Simulation summary

Calculations on D022 VAl3 (+2% biaxial strain in the (110) plane, other dimensions held) with WC yield a density of states within about 0.2 eV of the Fermi energy of 0.263 states/eV per atom, an average Fermi velocity of 1.976 10⁵ m/s, a ΔE vs. the undeformed cell of 11.88 meV/atom and an average in-plane stress (σxx + σyy)/2 (tensile > 0) of 6.042 GPa.

Calculations on V5Ru3 (P4/mmm, #123) (+2.25% biaxial strain in the (001) plane) with DFT (r2SCAN) yield a density of states within about 0.2 eV of the Fermi energy of 1.095 states/eV per atom, a ΔE vs. the undeformed cell of 18.63 meV/atom and an average in-plane stress (σxx + σyy)/2 (tensile > 0) of 9.921 GPa.